Simulation summary

Calculations on a (112̄0) slab of NaNiO₆I (P312, #149) (slab thickness = 9.9 Å) with PBEsol+DMFT yield a highest long-lived on-site d-electron moment in the paramagnetic (PM) phase of 1.738 Bohr magnetons and a largest instantaneous d-shell magnetic moment of 1.973 Bohr magnetons.
With PBEsol+DMFT, we obtain for CuCoAs (P4/nmm, #129) a highest long-lived on-site d-electron moment in the paramagnetic (PM) phase of 0.235 Bohr magnetons and a largest instantaneous d-shell magnetic moment of 1.403 Bohr magnetons.
Calculations on K₂LaRuO₆ (Fm3̄m, #225) with PBEsol+DMFT yield a highest long-lived on-site d-electron moment in the paramagnetic (PM) phase of 0.499 Bohr magnetons and a largest instantaneous d-shell magnetic moment of 1.762 Bohr magnetons.
Calculations on the point defect Pt_Ni in NiZrGeAs (P4/nmm, #129) (site fraction 1/8) with PBEsol+DMFT yield a highest long-lived on-site d-electron moment in the paramagnetic (PM) phase of 0.198 Bohr magnetons and a largest instantaneous d-shell magnetic moment of 0.989 Bohr magnetons.
Calculations on a 2D form of Ca₂MnBr₆ (C2/m, #12) (layer number N = 1) with PBEsol+DMFT yield a highest long-lived on-site d-electron moment in the paramagnetic (PM) phase of 4.879 Bohr magnetons and a largest instantaneous d-shell magnetic moment of 4.891 Bohr magnetons.
With PBEsol+DMFT, we obtain for the point defect Mn_Si in CdI2-type SiS₂ (site fraction 1/9) a highest long-lived on-site d-electron moment in the paramagnetic (PM) phase of 3.234 Bohr magnetons and a largest instantaneous d-shell magnetic moment of 3.453 Bohr magnetons.
Calculations on the (100) surface of FeCo4Ge (C2/m) (14.9 Å film) with PBEsol+DMFT yield a highest long-lived on-site d-electron moment in the paramagnetic (PM) phase of 1.726 Bohr magnetons, a largest instantaneous d-shell magnetic moment of 2.309 Bohr magnetons and an effective mass enhancement of 2.465.
With PBEsol+DMFT, we obtain for melilite-type Sr₂MnGe₂OS₆ (remark: not the ground state) a highest long-lived on-site d-electron moment in the paramagnetic (PM) phase of 4.778 Bohr magnetons and a largest instantaneous d-shell magnetic moment of 4.802 Bohr magnetons.
Calculations on the point defect Ta_V⁰ in Ta₃VN₄ (P6̄m2, #187) (periodic cell with 32 atoms) with PBEsol+DMFT yield a highest long-lived on-site d-electron moment in the paramagnetic (PM) phase of 0.032 Bohr magnetons and a largest instantaneous d-shell magnetic moment of 1.677 Bohr magnetons.
With PBEsol+DMFT, we obtain for PtNi₅ (P4/mmm, #123) a highest long-lived on-site d-electron moment in the paramagnetic (PM) phase of 0.377 Bohr magnetons, a largest instantaneous d-shell magnetic moment of 1.056 Bohr magnetons and an effective mass enhancement of 2.280.
Calculations on the point defect Ni_Fe in Y₂Mn₃FeSi₄ (P4̄m2, #115) (site fraction 1/4) with PBEsol+DMFT yield a highest long-lived on-site d-electron moment in the paramagnetic (PM) phase of 2.297 Bohr magnetons and a largest instantaneous d-shell magnetic moment of 2.816 Bohr magnetons.
Calculations on a (100) slab of Ru₅Ir₄ (I4/mmm, #139) (slab thickness = 4.0 Å) with PBEsol+DMFT yield a highest long-lived on-site d-electron moment in the paramagnetic (PM) phase of 0.206 Bohr magnetons, a largest instantaneous d-shell magnetic moment of 1.643 Bohr magnetons and an effective mass enhancement of 1.171.
Calculations on FeCo₃Ni₃ (R3m, #160) with PBEsol+DMFT yield a highest long-lived on-site d-electron moment in the paramagnetic (PM) phase of 1.546 Bohr magnetons, a largest instantaneous d-shell magnetic moment of 2.272 Bohr magnetons and an effective mass enhancement of 2.381.
With PBEsol+DMFT, we obtain for Ti₂Si₅C₇ (R3m, #160) a highest long-lived on-site d-electron moment in the paramagnetic (PM) phase of 0.047 Bohr magnetons and a largest instantaneous d-shell magnetic moment of 1.450 Bohr magnetons.
Calculations on D019 Mn3Ga (P63/mmc) with PBEsol+DMFT (remark: not the ground state) yield a highest long-lived on-site d-electron moment in the paramagnetic (PM) phase of 3.275 Bohr magnetons and a largest instantaneous d-shell magnetic moment of 3.502 Bohr magnetons.
Calculations on L12 Fe₃Ga with PBEsol+DMFT yield a highest long-lived on-site d-electron moment in the paramagnetic (PM) phase of 1.761 Bohr magnetons and a largest instantaneous d-shell magnetic moment of 2.318 Bohr magnetons.
With PBEsol+DMFT, we obtain for the point defect V_Nb⁰ in Zr₂TaNbN₄ (P3m1, #156) (periodic cell with 32 atoms) a highest long-lived on-site d-electron moment in the paramagnetic (PM) phase of 0.068 Bohr magnetons and a largest instantaneous d-shell magnetic moment of 1.557 Bohr magnetons.
Calculations on As substituting for P in Ta4CoP (I422) (1 in 4) with PBEsol+DMFT yield a highest long-lived on-site d-electron moment in the paramagnetic (PM) phase of 0.123 Bohr magnetons and a largest instantaneous d-shell magnetic moment of 1.464 Bohr magnetons.
Calculations on SrCr₂As₂ (I4/mmm, #139) with PBEsol+DMFT (remark: not the ground state) yield a highest long-lived on-site d-electron moment in the paramagnetic (PM) phase of 2.443 Bohr magnetons and a largest instantaneous d-shell magnetic moment of 3.019 Bohr magnetons.
Calculations on a (001) slab of Co₈Au (I4/mmm, #139) (slab thickness = 3.5 Å) with PBEsol+DMFT yield a highest long-lived on-site d-electron moment in the paramagnetic (PM) phase of 1.430 Bohr magnetons, a largest instantaneous d-shell magnetic moment of 1.804 Bohr magnetons and an effective mass enhancement of 4.913.
With PBEsol+DMFT, we obtain for IrRh2Pt (P4/mmm) a highest long-lived on-site d-electron moment in the paramagnetic (PM) phase of 0.099 Bohr magnetons, a largest instantaneous d-shell magnetic moment of 1.296 Bohr magnetons and an effective mass enhancement of 1.113.
With PBEsol+DMFT, we obtain for Ni₆AgCu (P1̄, #2) a highest long-lived on-site d-electron moment in the paramagnetic (PM) phase of 0.370 Bohr magnetons, a largest instantaneous d-shell magnetic moment of 1.024 Bohr magnetons and an effective mass enhancement of 2.500.
Calculations on CoCu (R3m) with PBEsol+DMFT yield a highest long-lived on-site d-electron moment in the paramagnetic (PM) phase of 0.963 Bohr magnetons and a largest instantaneous d-shell magnetic moment of 1.643 Bohr magnetons.
With PBEsol+DMFT, we obtain for CrRh₂Sn (I4/mmm, #139) a highest long-lived on-site d-electron moment in the paramagnetic (PM) phase of 3.289 Bohr magnetons and a largest instantaneous d-shell magnetic moment of 3.570 Bohr magnetons.
With PBEsol+DMFT, we obtain for rhombohedral V₂O₃ a highest long-lived on-site d-electron moment in the paramagnetic (PM) phase of 1.621 Bohr magnetons and a largest instantaneous d-shell magnetic moment of 2.059 Bohr magnetons.
With PBEsol+DMFT, we obtain for the point defect Ru_Y in B1 YN (6.25% Ru doping) a highest long-lived on-site d-electron moment in the paramagnetic (PM) phase of 0.793 Bohr magnetons and a largest instantaneous d-shell magnetic moment of 1.577 Bohr magnetons.
With PBEsol+DMFT, we obtain for the point defect V_Pd⁰ in Co₄PdNi₃ (C2/m, #12) (periodic cell with 32 atoms) a highest long-lived on-site d-electron moment in the paramagnetic (PM) phase of 1.313 Bohr magnetons and a largest instantaneous d-shell magnetic moment of 1.784 Bohr magnetons.
Calculations on IrCo2 (P-6m2) with PBEsol+DMFT (remark: not the ground state) yield a highest long-lived on-site d-electron moment in the paramagnetic (PM) phase of 0.846 Bohr magnetons, a largest instantaneous d-shell magnetic moment of 1.638 Bohr magnetons and an effective mass enhancement of 2.049.
Calculations on V₂MnOs (P4/mmm, #123) with PBEsol+DMFT yield a highest long-lived on-site d-electron moment in the paramagnetic (PM) phase of 0.236 Bohr magnetons, a largest instantaneous d-shell magnetic moment of 1.872 Bohr magnetons and an effective mass enhancement of 1.262.
With PBEsol+DMFT, we obtain for Ti6Co5Ir (Immm) a highest long-lived on-site d-electron moment in the paramagnetic (PM) phase of 0.535 Bohr magnetons, a largest instantaneous d-shell magnetic moment of 1.617 Bohr magnetons and an effective mass enhancement of 1.661.
With PBEsol+DMFT, we obtain for the point defect v_Ni⁰ (site 1 of 5) in VNi₁₄Ge (P4/mmm, #123) (periodic cell with 32 atoms) a highest long-lived on-site d-electron moment in the paramagnetic (PM) phase of 0.363 Bohr magnetons and a largest instantaneous d-shell magnetic moment of 1.908 Bohr magnetons.
With PBEsol+DMFT, we obtain for a (001) slab of Pd₄Te (P4̄2₁c, #114) (slab thickness = 14.4 Å) a highest long-lived on-site d-electron moment in the paramagnetic (PM) phase of 0.053 Bohr magnetons, a largest instantaneous d-shell magnetic moment of 0.666 Bohr magnetons and an effective mass enhancement of 1.074.